DFT results

GaF$_3$(01$\bar{1}$2) surface at its five-coordinated site, reaction Ga* + F* + HCOOH(g) → Ga(HCOO)* + HF(g) at a top Ga atom (originally bonded to 5 F), 2.01 nm² cell by ωB97M-V//r2SCAN+rVV10 (remark: not checked against measurements) => reaction energy of the ligand's uptake -1.15 eV
amorphous TiO2 with 4.1 OH per nm², reaction Ru(tmm)(CO)3 → Ru(tmm)(CO)2* + CO (Ru(tmm)(CO)3 = tricarbonyl(trimethylenemethane)ruthenium) at a full inhibitor layer of pyridine (bound by pyridine + H* → C5H6N*; 1.4 per nm²), less one molecule per cell,, 1.46 nm² cell by ωB97M-V//r2SCAN+rVV10 (remark: not checked against measurements; an unconfirmed saddle; one patch of a glass that a learned potential made) => transition-state energy (relative to the separated reactants) 0.96 eV, activation barrier (from the adsorbed state) 1.65 eV
Ta(CH$_3$)$_2$Cl_ads → Ta(CH$_3$)$_2$_ads + Cl_ads on aluminum-terminated Al$_3$Ta(110) by harmonic transition-state theory on rev-vdW-DF2 (remark: this method missed its lab check on barriers) => log10 of the forward rate constant in s⁻¹ (200 °C) 7.8, log10 of the forward rate constant in s⁻¹ (300 °C) 8.8, log10 of the forward rate constant in s⁻¹ (400 °C) 9.4, log10 of the backward rate constant in s⁻¹ (300 °C, per site at unit coverages) 9.6
amorphous multicomponent oxide with In, Ga and Zn cations in a mole ratio of 3:1:2, O atom (neighbours In at 2.16 Å (which has 5 O), In at 2.16 Å (5 O), Ga at 2.17 Å (5 O), In at 2.24 Å (6 O)), defect-free, quenched sample 4 by HSE06 ΔSCF on r2SCAN geometries (remark: not checked against measurements; a learned potential made the glass) => core-level O 1s binding-energy shift (relative to its element's mean in the defect-free film) -0.50 eV
Ag (space group Fm-3m), Ti on Ag's site at the intrinsic stacking fault on (111) by r²SCAN (remark: this method missed its lab check) => change in the fault energy per 1% of sites (estimated for a dilute random solution) 2.7 mJ/m²
surface reaction MoO$_2$Br$_2$_ad → MoO$_2$Br_ad + Br_ad on Si-terminated MoSi$_2$(112) (tetragonal phase) in the presence of 12.1 coadsorbed O per nm², 1.24 nm² cell by r2SCAN+rVV10//rev-vdW-DF2 (remark: the same calculation in rev-vdW-DF2 missed its lab check on clean surfaces' barriers; the layer has a lower arrangement that the search missed; the surface itself rearranges; the layer rearranges into a higher form than its reference, and a lower one may exist; may include a further rebuilding of the surface) => energy of the transition state relative to the gas-phase reactant -0.24 eV
a parallel bilayer of WSe2 sliding from AbA BcB to AbA CaC stacking, at +1% biaxial strain, sites lettered from the bottom, anions in capitals by optB86b-vdW (remark: not checked against measurements; sensitive to the choice of valence shells) => interlayer binding energy 24.45 meV/Å², sliding barrier 16.55 meV per unit cell, sliding barrier per area 1.724 meV/Å², peak interlayer shear stress 454 MPa
stack of MoS2, WS2 and WS2 (bottom to top) in AbA BcB AbA stacking, sites lettered from the bottom, anions in capitals, strained to a common lattice by DFT-LDA (remark: not checked against measurements) => lattice constant 3.127 Å, electrostatic potential step (vacuum above minus below) 39.6 mV, out-of-plane 2D polarization (positive upward) 0.351 pC/m
α-cristobalite SiO2(101) with 4.9 single silanols per nm², C atom (in C8H12Ir; bonded to 2 H and 2 C; one of 4 alike) of the adsorbed product of the step O-H* + Ir(EtCp)(cod) → O-Ir(cod)* + EtCpH (cod = 1,5-cyclooctadiene), coverage 0.61 per nm² by r2SCAN on r2SCAN+rVV10 geometries (remark: the product may have lower forms) => Bader charge of C (ground state) 0.04 e, Bader charge of C (with the core hole, counting its charge) -1.07 e, adsorbate's gain of Bader electrons with the core hole (which overstates the charge transfer) 0.10, range of the initial-state C 1s shifts over the like atoms (highest less lowest) 0.12 eV
gas-phase dissociative electron attachment e⁻ + IrMeF2 → IrF2⁻ + CH3 by ωB97M-V//ωB97X-D3(BJ) (remark: not checked against measurements) => thermochemical threshold energy at 0 K -0.15 eV
clean Mo(110), Mo(C6H6)2 adsorbed on a full inhibitor layer of bis(dimethylamino)dimethylsilane (bound by SiMe2(NMe2)2 → SiC6H17N2* + ½ H2; 2.0 per nm²), 1.54 nm² cell by r2SCAN+rVV10 => shortest distance from the molecule's H to an inhibitor's H 2.17 Å, height of the precursor's Mo above the undisturbed layer's top heavy atom 2.0 Å, net Bader charge of the adsorbed molecule 0.00 e
rhombohedral InGaZnO$_4$ (R3m) with Hf substituting for 25% of the In (3.1×10²¹ dopants per cm³), crystal with Ga and Zn in separate layers, periodic array of neutral dopants, at the undoped r2SCAN lattice, no spin-orbit coupling by LAK on r2SCAN geometries (remark: the same calculation in HSE06 missed its lab check) => optical effective mass along c (undoped host with as many electrons in rigid bands) 0.960 m_e, optical effective mass perpendicular to c (undoped host with as many electrons in rigid bands) 0.555 m_e
gaseous Al(vinyl)Cl, name: chloro(vinyl)aluminium by ωB97M-V without VV10//ωB97X-D3(BJ) => dipole moment 1.97 D
amorphous multicomponent oxide with In, Ga and Zn cations in a mole ratio of 3:2:1, O atom (neighbours Zn at 2.01 Å (which has 4 O), In at 2.14 Å (6 O), In at 2.16 Å (5 O), Ga at 2.32 Å (4 O); 2.41 Å from the defect) at an O vacancy (charge +1; the missing O was bonded to 1 In, 1 Ga and 2 Zn; nearest metals Ga at 1.9 Å, Zn at 2.2 Å, Zn at 2.2 Å, In at 2.4 Å and In at 3.5 Å) by HSE06 on r2SCAN geometries (remark: not checked against measurements; a learned potential made the glass; it may ionize in a larger cell; this form is never the stable one in HSE06) => isotropic ¹⁷O hyperfine coupling -84.0 MHz, principal ¹⁷O hyperfine value (smallest in size) -68.0 MHz, principal ¹⁷O hyperfine value (middle in size) -68.0 MHz, principal ¹⁷O hyperfine value (largest in size) -117 MHz
subsurface interstitial O under the Pd(111) surface, 1.7 O atoms/nm², most stable site 2.15 to 4.3 Å deep by BEEF-vdW on rescaled rev-vdW-DF2 geometries (remark: the same calculation in rev-vdW-DF2 missed its lab check on pure metals) => absorption energy (O taken from gaseous H2O minus H2, negative if exothermic) 2.96 eV, energy relative to O on the surface 1.81 eV
Ca-Ta co-doped wurtzite AlN with 25% Ca and 12.5% Ta on the cation sites, stress-free, one quasi-random Al30Ca12Ta6N48 cell, lowest unconstrained path found for polarization reversal in 48 formula units by r2SCAN+rVV10 => volume per cation site (at the transition state) 25.03 Å³, c/a ratio (at the transition state) 1.578, calculated band gap (at the transition state) 1.53 eV
Σ5 (001) twist grain boundary in rock-salt TiN by PBEsol + Landauer transport (remark: the same calculation in r2SCAN missed its lab check on pure metals' clean boundaries) => specific resistance 1.22 fΩ m², mean electron reflection probability 57.7 %, Landauer conductance per area 0.4739 ×10¹⁵ S/m²
reaction IrH(PF3)4(g) + Al(C2H5)3(g) → IrAl(s) + 4 PF3(g) + 3 C2H4(g) + 2 H2(g) by r2SCAN+rVV10//rev-vdW-DF2 (remark: this method missed its lab check, putting depositions too far uphill) => electronic reaction energy 3.97 eV, reaction free energy with each gas at 1 bar (200 °C) -1.42 eV, reaction free energy with each gas at 1 bar (300 °C) -2.39 eV, reaction free energy with each gas at 1 bar (400 °C) -3.35 eV
gaseous AuMe3(thf), thf: tetrahydrofuran by PBE0-D3(BJ) => dipole moment 4.44 D, HOMO energy -5.94 eV, calculated HOMO-LUMO gap 5.53 eV, zero-point energy 598.2 kJ/mol, standard entropy at 298 K 500 J/(mol K), harmonic wavenumber of the strongest infrared band 916 cm-1
low-density amorphous structure of InGaZnO$_4$ at 5.53 grams per cubic centimetre, Ga atom (bonded to 4 O; to 5 O without the defect; 2.34 Å from the defect) at an O vacancy (charge 0; the missing O was bonded to 1 In, 2 Ga and 1 Zn; nearest metals Zn at 1.5 Å, Ga at 1.7 Å, Ga at 2.3 Å, In at 2.4 Å and Ga at 3.7 Å) by HSE06 on r2SCAN geometries (remark: such values missed their lab check; a learned potential made the glass) => quadrupole coupling C_Q of ⁷¹Ga 18.3 MHz
anatase TiO$_2$:Al (2 Al replacing Ti, 1 O vacancy, 8-formula-unit cell), lowest arrangement found, (001) film at +2% biaxial strain, space group P-1 by r2SCAN+rVV10 (remark: not checked against measurements) => mean bond length of Al 1.831 Å, shortest bond of Al 1.797 Å, effective coordination number of Al 4.9, largest displacement of Al from its ideal site 0.31 Å, mean bond length of Ti 1.931 Å, shortest bond of Ti 1.772 Å
TaSi2 (space group P6222), Co migration by the vacancy mechanism, on Si's site, paired with a vacancy of Si, rich limits set by the pure elements or spontaneous vacancies, ignoring other compounds by PBEsol on r2SCAN geometries (remark: the same calculation in r2SCAN missed its lab check; diffusion in real samples may be far faster) => activation energy of diffusion with equilibrium vacancies (Ta-rich) 2.46 eV, activation energy of diffusion with equilibrium vacancies (Si-rich) 3.33 eV
amorphous multicomponent oxide with In, Ga and Zn cations in a mole ratio of 5:1:3, O atom (neighbours Ga at 1.81 Å (which has 4 O), Zn at 1.93 Å (4 O), In at 2.08 Å (5 O); 2.86 Å from the defect) at an O vacancy holding one H (charge +1; as H on metal; the missing O was bonded to 2 In, 1 Ga and 1 Zn; nearest metals Ga at 2.0 Å, In at 2.3 Å, In at 2.5 Å, Zn at 2.5 Å and In at 3.4 Å) by HSE06 ΔSCF on r2SCAN geometries (remark: not checked against measurements; a learned potential made the glass; without the cell's charged background, about 0.2 eV higher per unit of positive charge) => core-level O 1s binding-energy shift (relative to its element's mean in the defect-free film) 0.52 eV
the aqueous cleavage of the Si-C bond of Si(OH)3-CH(SiH3)2 (a cluster model of SiC or SiCO) by acid hydrolysis with H3O⁺, 3 further explicit waters, etchant at 1 mol/L, dissociative path by ωB97M-V/C-PCM//B3LYP-D4 (remark: this method missed its lab check; the change with temperature is unreliable; probably too high, as the hydronium must stay beside the bond) => log10 of the Eyring rate per bond in s⁻¹ (80 °C, 1 mol/L of etchant) -14.6, log10 of the Eyring rate per bond in s⁻¹ (160 °C, 1 mol/L of etchant) -11.5
a-Ga$_2$O$_3$, Ga atom (bonded to 5 O; 2.96 Å from the defect) at an O vacancy (charge +2; the missing O was bonded to 3 Ga; nearest metals Ga at 2.4 Å, Ga at 2.4 Å, Ga at 3.0 Å, Ga at 3.2 Å and Ga at 3.5 Å) by r²SCAN (remark: such values missed their lab check; a learned potential made the glass; includes a lasting rearrangement of the glass) => quadrupole coupling C_Q of ⁷¹Ga 37.8 MHz, field-gradient asymmetry η 0.17
gaseous AlHMe, name: hydrido(methyl)aluminium by ωB97M-V without VV10//ωB97X-D3(BJ) => dipole moment 0.66 D
the gas-phase ion-pair formation e⁻ + iPrOH → CH3CHOH⁺ + CH3⁻ + e⁻, parent molecule: isopropanol by ωB97M-V//ωB97X-D3(BJ) (remark: not checked against measurements) => thermochemical threshold energy at 0 K 10.22 eV
the reaction MoO2Br2* → MoO2Br* + Br* on Mo/N-terminated β-Mo2N(001) by rev-vdW-DF2 (remark: this method missed its lab check; it probably has a faster way to split) => activation barrier from the adsorbed reactant 0.18 eV, energy of the transition state relative to the gas-phase reactant -5.33 eV
dissociation of WF$_2$Cl⁻ into WFCl and F⁻ in the gas phase by ωB97M-V//ωB97X-D3(BJ) (remark: not checked against measurements; a ground state's spin is unsure) => dissociation energy at 0 K 3.38 eV
gaseous SeCl(NMe2), name: chloro(dimethylamido)selenium by ωB97M-V//ωB97X-D3(BJ) => change in the cation's energy on relaxing from the neutral's geometry -0.61 eV
clean Cu(100), ordered monolayer of the thiol C12H10S (R-SH → RS* + ½ H2, R = biphenyl-4-yl), 3.94 molecules per nm², 2 per cell by BEEF-vdW on rev-vdW-DF2 geometries (remark: not checked against measurements) => work function of the uncoated surface 4.74 eV
LaAlO$_3$ perovskite, (001) film at -2% biaxial strain, space group I4/mcm, pseudocubic axes a ≤ b, single domain at 0 K and fixed strain by GGA-PBEsol (remark: not checked against measurements) => permittivity between fields of ±1 MV/cm (normal to the film) 28.5, polarization induced by 1 MV/cm (normal to the film) 2.44 μC/cm², energy density stored at 1 MV/cm (normal to the film) 1.22 J/cm³